Calculated properties

the gas-phase conversion of PtCl2(CO)2 to Pt(CH3S)Cl(CO)2 via protonolysis by CH3SH with release of HCl was studied in r2SCAN-D4 on a saddle from the learned potential OrbMol-v2 (remark: not checked against measurements; DFT didn't confirm this saddle), where its transition-state electronic energy relative to the separated reactants (singlet path) equals 29.2 kJ/mol. Within r2SCAN meta-GGA, an In atom (bonded to 5 O; 3.57 Å from the defect) at an O vacancy holding one H (charge +1; as H on metal; the missing O was bonded to 4 In; nearest metals In at 2.0 Å, In at 2.0 Å, In at 2.3 Å, In at 3.6 Å and In at 3.6 Å) in amorphous indium gallium zinc oxide with an atomic ratio of In:Ga:Zn = 5:1:3 (remark: such values missed their lab check, which had only other elements; a learned potential made the glass) is found to have a quadrupole coupling C_Q of ¹¹⁵In of -334 MHz and a field-gradient asymmetry η of 0.19.